{"compound": "Hg₄LaZn", "space_group": "Pmma", "method": "DFT-PBEsol", "volume [Å³ per atom]": 23}
{"compound": "BaRhO₆I", "space_group": "P312", "system": "pressure: 10 GPa", "method": "DFT-PBEsol", "remark": "doubtful: two programs disagree under PBEsol", "volume [Å³ per atom]": 14}